| crystal | symmetry | system | method | remark | result |
|---|---|---|---|---|---|
| Ag17In9 | Cm | interstitial B | DFT-r2SCAN | - | binding energy E_b of one inserted B atom -2.59 eV; relaxation volume Ω_rel of an interstitial boron atom 16.6 Å3; M_tot(host cell + one B atom) − M_tot(host cell) 0.00 Bohr magnetons |
| Sn8Zn4Cd3RuSb16 | I-4 | - | r2SCAN+rVV10 | - | theoretical density 5.80 g/cm3; signed distance to the hull of all other phases (positive above) 73 meV atom⁻¹; cohesive energy E_c 2.82 eV atom⁻¹; total DOS at the Fermi energy 0.17 per eV per atom |
| Ir3Zr5 | P6_122 | - | DFT-r2SCAN | - | formation energy from the elements -0.82 eV atom⁻¹ |
| PbMgLi2 | Fm-3m | - | r2SCAN+rVV10 | - | modulus of elasticity in shear 22 GPa; tensile modulus 55 GPa |
| Pd8Bi2Sb | C2/m | (51-1) surface | the study of adsorption in HSE06 (starting from r2SCAN's structures) | - | E_ads(S) from HSE06 -1.145 eV |
| InCu2Ca | Pmma | (100) slab, slab: large | the study of adsorption in BEEF-vdW (on RPBE's structures) | - | BEEF-vdW ensemble spread in ΔE_ads(COOH) 0.22 eV; BEEF-vdW ensemble spread in ΔE_ads(HCOO) 0.36 eV; BEEF-vdW ensemble standard deviation of E_ads(COOH) − E_ads(HCOO) 0.23 eV |
| Cd2Ge2As3P | C2 | - | DFT-r2SCAN | no self-trapped carrier was found | self-trapped hole (STH) binding energy 0.00 eV |
| NbTe5 | Cmcm | (010) surface | DFT-r2SCAN | - | surface energy γ 0.03 J m⁻² |
| Sc2Se3 | Fddd | - | a fit to the RPA's screening (on r2SCAN's bands) | - | screening parameter 1.24 Å⁻¹ |
| AlInZnO4 | Cmcm | Sb at the Zn position (SbZn) | the study of a defect in HSE06 (with r2SCAN's lattice and size correction) | - | deepest defect level from the nearest band edge (HSE06) 1.40 eV |
| Na5P3O10 | C2/c | - | r2SCAN+rVV10 | - | net spin moment 0.00 μB/atom |
| Nb2Te2Se | C2/m | - | r2SCAN+rVV10 | - | theoretical density 7.50 g/cm3; signed distance to the hull of all other phases (positive above) 15 meV atom⁻¹; cohesive energy E_c 4.96 eV atom⁻¹; total DOS at the Fermi energy 0.31 per eV per atom |
| HfGeSe3 | Pnma | - | derived from HSE06, and from the study of doping limits (r2SCAN+rVV10, against HSE06's band edges) | - | width of the Fermi-level window between the doping limits 1.28 eV |
| InYN2 | Pmma | (100) slab | G0W0 from r2SCAN, with the vacuum from r2SCAN | - | one-shot GW electron affinity at the most stable facet 3.57 eV; G0W0 ionization potential of the most stable surface 4.91 eV |
| TiAlCa2O5 | Ima2 | - | DFT-r2SCAN | - | formation energy from the elements -3.27 eV atom⁻¹ |
| Pt3Ni2Sr | P6/mmm | (30-31) slab | DFT-r2SCAN | - | surface energy γ 1.66 J m⁻² |